When GeSiC$_{2}$ (P$\bar{6}$m2) (+1% uniaxial strain parallel to [0001]) is calculated with vdW-DF-cx, the computed minimum direct band gap is 1.401 eV.
We ran PBEsol on HfZrV$_{2}$Si$_{4}$ (Pmm2) and found that its DOS near E$_{F}$ (about ±0.2 eV) is 0.499 states/eV per atom.